First-principles data

Crystal & Symmetry & System & Method & Remark & Surface energy per unit area [J/m2] \\
\hline
Cd$_4$MgO$_5$ & I$\bar{4}$, No. 82 & (100) slab, 11.8 Å thick film & r²SCAN & doubtful: it includes the strain energy of another functional's geometry & 1.63 \\
InRbP & C2/m, No. 12 & (010) slab, 10.4 Å thick film & HSE06 & - & 0.45 \\
Rh$_2$CaSi$_2$ & I4/mmm, No. 139 & (100) slab, 8.1 Å thick film & SevenNet-0 (machine-learned potential) & - & 1.34 \\
AlAu & P6$_3$/mcm, No. 193 & (0001) slab, 9.5 Å thick film & EAM (force field) & - & 0.88 \\
Bi$_2$In$_3$Ba$_2$ & C2/m, No. 12 & (100) slab, 5.8 Å thick film & PBEsol & - & 0.43 \\
Al$_4$InP$_4$As & Imm2, No. 44 & (010) slab, 7.9 Å thick film & r2SCAN+D4 & - & 1.01 \\
InBN$_2$ & I$\bar{4}$2d, No. 122 & (110) slab, 9.5 Å thick film & HSEsol & doubtful: it includes the strain energy of another functional's geometry & 1.44 \\
Cu2NiO3 & Pmmn & (010) surface, 4.7 Å film & MACE-MPA-0 (machine-learned potential) & not the ground state & 1.13 \\
Ag$_2$BaSiSe$_2$Te$_2$ & C2, No. 5 & (100) slab, 3.7 Å thick film & r2SCAN+rVV10+SOC & doubtful: it includes the strain energy of another functional's geometry & 0.36 \\
ZnAu$_4$LaMg$_2$ & R$\bar{3}$m, No. 166 & (10$\bar{1}$0) slab, 5.2 Å thick film & r2SCAN+D3(BJ) & - & 1.21 \\
ZnBeS$_2$ & Pna2$_1$, No. 33 & (100) slab, 15.5 Å thick film & SCAN+rVV10 & doubtful: it includes the strain energy of another functional's geometry & 0.68 \\
M-yttrium tantalate & C2/c, No. 15 & (110) slab, 14.2 Å thick film & PBEsol & - & 1.14 \\